The (11-20) facet of Zn2SeTe in P3m1, no. 156 (t_film = 4.1 Å) was studied in HSE06@PBE, where its calculated minimum direct band gap equals 3.611 eV. As measured, bulk ZnSe0.5Te0.5 (alloy, F-43m) has a band gap of 2.12 eV.
Nb substituting for Zr (site 2 of 2) in HfZrH4 in Imma (1 in 4) was studied in r2SCAN meta-GGA, where its ΔE_sub equals 1.36 eV.
A neutral gallium antisite on the indium site (GaIn) in In2GaAlO6 in P-6m2, no. 187 (simulation box of 30 atoms) was studied in r²SCAN+D4, where its calculated largest gap near E_F equals 2.455 eV and its calculated ε(lowest unoccupied) − ε(highest occupied) equals 2.455 eV.
Within DFT-LDA, a neutral sulfur monovacancy (VS) (site 4 of 8) in HfTiSn2S8 in P3m1, no. 156 (36 atoms per supercell, pure elements as reference) (remark: doubtful: it includes the strain energy of another functional's geometry) is found to have an energy of formation of 1.74 eV.
TaNbP2 in Imm2, no. 44 was studied in DFT (PBEsol), where its G_Hill equals 119.8 GPa and its Young's modulus (Voigt–Reuss–Hill average) equals 302.2 GPa.
WVS2Se2 in P3m1, no. 156 was studied in PBE+D3(BJ), where its density of states within about 0.4 eV of the Fermi energy equals 0.290 states/eV per atom, its spin polarization near the Fermi level equals -21.61 % and its highest spin magnetic moment among all atomic sites equals 0.757 Bohr magnetons.
A potassium substitutional on sodium (KNa) in NaMo3Se3 in P63/m, no. 176 (substituted fraction x = 1/4) was studied in DFT (PBE), where its lattice parameter a equals 8.972 Å, its c lattice constant equals 4.513 Å, its average distance from the dopant site to its 12 nearest neighbors equals 3.518 Å and its relative change in mean atomic volume equals 2.979 %.
Within r2SCAN meta-GGA, the (11-20) surface of CdZnTe2 in R3m (9.0 Å film) is found to have an E_vac − E_CBM of 3.62 eV.
TaP (tantalum monophosphide) in P-6m2, no. 187 (biaxially strained by -1.2% in the (0001) plane) was studied in DFT (PBEsol), where its density of states within about 0.4 eV of the Fermi energy equals 0.173 states/eV per atom.
TaNbO5 in C2/m, no. 12 was studied in DFT (PBE), where its calculated bandgap energy equals 1.85 eV.
Within DFT (PBEsol), B2 CoFe in Pm-3m, no. 221 is found to have a heat of formation of -0.03 eV per atom.
A neutral aluminum antisite on the indium site (AlIn) (site 2 of 4) in In4AlPAs4 in Cm, no. 8 (simulation box of 30 atoms) was studied in DFT-LDA, where its calculated largest gap near E_F equals 0.209 eV and its calculated ε(lowest unoccupied) − ε(highest occupied) equals 0.209 eV.